r²SCAN predicts that monoclinic LaAgGe2S6 in C2/c (remark: elastically unstable) has a calculated density of 4.02 g/cm³.

r2SCAN+U predicts that BiCrF$_{5}$ in C2/c has a calculated density of 5.13 g/cm³.

Experimentally, As2Se3 (amorphous) has a density of 4.61 g/cm³ (298 K). r2SCAN+rVV10 gives arsenic triselenide in P-31c a calculated density of 5.29 g/cm³.

r²SCAN gives AuScS$_{2}$ in R3m a calculated density of 6.18 g/cm³.

r²SCAN gives AgIn5 in Cmmm (remark: elastically unstable) a calculated density of 7.79 g/cm³.

r²SCAN predicts that CaLaMg2Au4 in P4/mmm (remark: elastically unstable) has a calculated density of 9.62 g/cm³.

r2SCAN+U predicts that La3CoO7 in Cmcm has a calculated density of 6.37 g/cm³.

r²SCAN predicts that CuAlOSe in P4/nmm has a calculated density of 5.68 g/cm³.

r²SCAN gives ScRuPdSn in F-43m (remark: elastically unstable) a calculated density of 9.18 g/cm³.

r²SCAN gives La$_{2}$Ir$_{3}$PtAs$_{4}$ in P-4m2 a calculated density of 11.8 g/cm³.

r²SCAN gives Sc$_{4}$TaIr$_{5}$ in P4/mmm (remark: elastically unstable) a calculated density of 13.2 g/cm³.

r²SCAN predicts that BaAg$_{5}$In$_{2}$ in Immm has a calculated density of 7.89 g/cm³.

r²SCAN gives FeCr$_{2}$SeS$_{3}$ in Cm a calculated density of 4.51 g/cm³.

r²SCAN gives Ba$_{3}$LaTa$_{3}$O$_{12}$ in R3m a calculated density of 8.08 g/cm³.

r²SCAN predicts that La5IrGe2N in Cmc21 has a calculated density of 7.48 g/cm³.

r2SCAN+rVV10 gives ordered Mg$_{0.5}$Zn$_{0.5}$Se in Pnma (remark: elastically unstable) a calculated density of 3.66 g/cm³.

r²SCAN predicts that Ir$_{2}$CuGa$_{2}$ in P4/mbm (remark: elastically unstable) has a calculated density of 13.4 g/cm³.

Experiment gives Ba(NH2)2 (Cc) a density of 3.38 g/cm³ (pycnometry). r²SCAN gives Ba(NH2)2 in I41/amd a calculated density of 2.78 g/cm³.

r²SCAN gives ordered Mg$_{0.5}$Cd$_{0.5}$S in P3m1 (remark: elastically unstable) a calculated density of 3.85 g/cm³.

r²SCAN gives BaMgAu$_{5}$Si$_{2}$ in P4/mmm a calculated density of 9.86 g/cm³.

r²SCAN predicts that TlH5P2O8 in C2/c has a calculated density of 3.56 g/cm³.

r²SCAN gives MgWTe$_{3}$O$_{12}$ in P2 a calculated density of 5.63 g/cm³.

r²SCAN gives IrPdAl$_{2}$ in P4/mmm (remark: elastically unstable) a calculated density of 10.6 g/cm³.

r²SCAN gives Ca$_{2}$AgWO$_{6}$ in P2$_{1}$/c (remark: elastically unstable) a calculated density of 6.20 g/cm³.